Computed values

SevenNet-0 (machine-learned potential) predicts that ordered Hf$_{0.5}$Zr$_{0.5}$N [P4/mmm] (+2% strain applied along the [100] axis) (remark: without LO-TO splitting) has a maximum zone-center phonon frequency (no LO-TO splitting) of 378 cm⁻¹.